Calculated properties

[rev-vdW-DF2] elementary step CHCHCH(O)CHCCC* + * → CCHCH(O)CHCCC* + H* on Ru(10-11) (remark: this method missed its lab check): transition-state energy relative to the adsorbed reactant = 0.22 eV
[RPBE//rev-vdW-DF2] surface reaction BH2OH_ads → BH2_ads + OH_ads over Mo(110): transition-state energy relative to the adsorbed reactant = 0.77 eV, saddle-point energy with respect to the gaseous reactant = -0.70 eV